α-quartz germania, hydrogen-hydrogen pair (H_i–H_i), lowest-energy structure taken separately for each charge; HSE06 (remark: the pair may not be bound; not checked against measurements); relaxation volume (charge +2, Fermi level at the valence band top) -3.4 Å³; relaxation volume (charge +2, Fermi level at the conduction band bottom) 14.5 Å³; slope of the formation energy with tensile biaxial strain in the (001) plane (charge +2, Fermi level at the valence band top) 43 meV/%; slope of the formation energy with tensile strain under uniaxial stress along [100] (charge +2, Fermi level at the valence band top, minimum over orientations) 4 meV/%; slope of the formation energy with tensile strain under uniaxial stress along [100] (charge +2, Fermi level at the valence band top, maximum over orientations) 40 meV/%
indium(III) phosphide (InP) in #216, antimony replacing phosphorus at the intrinsic stacking fault on the (111) plane, defect charge of 0; r2SCAN (VASP); relaxation volume (far from the fault) 15.5 Å³
vanadium aluminum carbide (V2AlC) in #194, hydrogen diffusing interstitially, (001) in-plane diffusion, highest-lying saddle configuration, hydrogen neighboured by 1 Al and 2 V; r2SCAN (remark: rough, from a coarse k-mesh); relaxation volume 2.3 Å³
alpha-aluminum oxide, magnesium substitutional on aluminum (Mg_Al), lowest-energy structure taken separately for each charge; DD-r2SCAN (remark: not checked against measurements); relaxation volume (charge +1, Fermi level at the valence band top) 7.3 Å³; relaxation volume (charge +1, Fermi level at the conduction band bottom) 15.4 Å³
CsCl-type ruthenium aluminide, silver substitutional on aluminum (Ag_Al); RPBE (remark: not checked against measurements); relaxation volume 4.8 Å³; slope of the formation energy with tensile biaxial strain in the (001) plane -62 meV/%; slope of the formation energy with tensile strain under uniaxial stress along [100] -21 meV/%
wurtzite AlN in P63mc, Cl on N's site, in its lowest form at each charge; DD-r2SCAN (remark: not checked against measurements); relaxation volume (charge +2, Fermi level at the valence band top) 11.7 Å³; relaxation volume (charge +2, Fermi level at the conduction band bottom) 25.7 Å³; slope of the formation energy with tensile biaxial strain in the (001) plane (charge +2, Fermi level at the valence band top) -68 meV/%; slope of the formation energy with tensile strain under uniaxial stress along [100] (charge +2, Fermi level at the valence band top) -24 meV/%
α-gallium(III) nitride, fluorine-aluminum pair (F_N–Al_Ga), lowest-energy structure taken separately for each charge; HSE06 (remark: not checked against measurements); relaxation volume (charge 0) 3.9 Å³; slope of the formation energy with tensile biaxial strain in the (001) plane (charge 0) 26 meV/%; slope of the formation energy with tensile strain under uniaxial stress along [100] (charge 0, minimum over orientations) -35 meV/%; slope of the formation energy with tensile strain under uniaxial stress along [100] (charge 0, maximum over orientations) 88 meV/%
zinc-blende gallium(III) arsenide in #216, magnesium interstitial (Mg_i), in the energetically most favorable arrangement on its migration route; PBEsol (remark: a rival form or path lies close; the same calculation in r2SCAN missed its lab check); relaxation volume (charge +2, Fermi level at the valence band top) 21.8 Å³; relaxation volume (charge +2, Fermi level at the conduction band bottom) 56.1 Å³
W in Im-3m, Mn on W's site; RPBE (remark: a doubtful electronic state; the same calculation in PBEsol missed its lab check); relaxation volume -2.9 Å³; slope of the formation energy with tensile biaxial strain in the (110) plane 63 meV/%; slope of the formation energy with tensile strain under uniaxial stress along [100] 24 meV/%
IGZO (InGaZnO4) in #10, hydrogen-vacancy pair (H_i–V_O), ordered-cation model, ground-state structure for each q; HSE06 (remark: not checked against measurements); relaxation volume (charge +1, Fermi level at the valence band top) 0.5 Å³; relaxation volume (charge +1, Fermi level at the conduction band bottom) 4.2 Å³; slope of the formation energy with tensile biaxial strain in the (001) plane (charge +1, Fermi level at the valence band top) 73 meV/%; slope of the formation energy with tensile strain under uniaxial stress along [100] (charge +1, Fermi level at the valence band top) 7 meV/%
niobium trialuminide (Al3Nb) in #139, aluminum self-interstitial (Al_i), D0₂₂ phase; r2SCAN (remark: a host atom left its site as it relaxed); relaxation volume (256-site supercell) 19.2 Å³; distance from the defect atom to the nearest Al atom 2.31 Å
theta-copper dialuminide in #140, zinc substitutional on copper (Zn_Cu); PBEsol (remark: not checked against measurements); relaxation volume 4.2 Å³; slope of the formation energy with tensile biaxial strain in the (001) plane -34 meV/%; slope of the formation energy with tensile strain under uniaxial stress along [100] -11 meV/%
α-calcium fluoride, calcium vacancy (V_Ca), lowest-energy structure taken separately for each charge; r2SCAN (remark: not checked against measurements); relaxation volume (charge -2, Fermi level at the valence band top) 16.6 Å³; relaxation volume (charge -2, Fermi level at the conduction band bottom) -4.9 Å³; slope of the formation energy with tensile biaxial strain in the (001) plane (charge -2, Fermi level at the valence band top) -134 meV/%; slope of the formation energy with tensile strain under uniaxial stress along [110] (charge -2, Fermi level at the valence band top) -35 meV/%
Al3Ta in I4/mmm, Ta vacancy, D022 structure; r2SCAN; relaxation volume (256-site supercell) -2.2 Å³; distance from the vacant site to the nearest Al atom 2.59 Å
hafnia (HfO2) in #29, vacancy-aluminum pair (V_O–Al_Hf), lowest-energy structure taken separately for each charge; r2SCAN (remark: not checked against measurements); relaxation volume (charge +1, Fermi level at the valence band top) -0.4 Å³; relaxation volume (charge +1, Fermi level at the conduction band bottom) 1.3 Å³; slope of the formation energy with tensile biaxial strain in the (001) plane (charge +1, Fermi level at the valence band top) 36 meV/%; slope of the formation energy with tensile strain under uniaxial stress along [100] (charge +1, Fermi level at the valence band top) -12 meV/%
hexagonal La2O3 in P-3m1, In on La's site next to a vacancy of La, in the lowest form on its migration path; PBEsol (remark: a rival form or path lies close; not checked against measurements); relaxation volume (charge -3, Fermi level at the valence band top) 4.9 Å³; relaxation volume (charge -3, Fermi level at the conduction band bottom) 3.9 Å³